Simulation summary

Calculations on K4Na3AgO4 (space group I-42m) with DFT (PBEsol) yield a mean electronic relative permittivity of 3.750, a long-wavelength refractive index (mean over directions) of 1.936 and a birefringence (extraordinary less ordinary index) of 0.010.

With DFT (PBEsol), we obtain for Mg₃BiClI₂ (space group Pm) (remark: doubtful) a mean electronic relative permittivity of 5.492 and a long-wavelength refractive index (mean over directions) of 2.344.

With GAM, we obtain for Cs₂SnF₃Br (space group I4mm) a mean electronic relative permittivity of 2.719, a long-wavelength refractive index (mean over directions) of 1.649 and a birefringence (extraordinary less ordinary index) of -0.068.

Calculations on CdSb2 (space group P43212) with r2SCAN meta-GGA (remark: doubtful: the k-mesh, or the interpolation on it, may be too coarse) yield a mean electronic relative permittivity of 12.24.